Computed values

formula & symmetry & theory & remark & result & experimental value \\
\hline
ZrNbC$_2$ & R$\bar{3}$m & DFT (PBEsol) & - & ρ(300 K) 18.7 uOhm cm & Zr0.5Nb0.5C (alloy, Fm-3m): resistivity = 68 μΩ cm (before irradiation) \\
manganomanganic oxide & I4$_1$/amd & HSE06 hybrid DFT & without scattering by spins & BTE-calculated a-axis lattice thermal conductivity κ$_L$ at T = 300 K at the HSE06 level 15.45 W/m·K; lattice thermal conductivity along the b axis at 300 K from the Boltzmann transport equation with HSE06 15.45 W/m·K; lattice thermal conductivity along the c axis at 300 K (BTE, HSE06) 7.95 W/m·K; directionally averaged lattice thermal conductivity κ$_L$ of the isotopically pure crystal at 300 K from the HSE06 phonon BTE 12.95 W/m·K; highest principal lattice thermal conductivity at 300 K from the Peierls–Boltzmann equation with the HSE06 hybrid functional 15.45 W/m·K & thermal conductivity = 7.23 W/(m K) (ceramic, 310.9 K, bulk density 4.21 g/cm3) \\
Bi$_3$InTa$_4$O$_{16}$ & P1 & MPB, on r²SCAN with the gap of HSE06 & - & smallest distance between the centers of two waveguides for 450 nm light 572 nm & - \\
Cu$_2$InAlTe$_4$ & I$\bar{4}$ & r²SCAN+rVV10 & - & lattice thermal conductivity along the most conductive direction at 300 K (BTE, r2SCAN) 8.49 W/m·K & - \\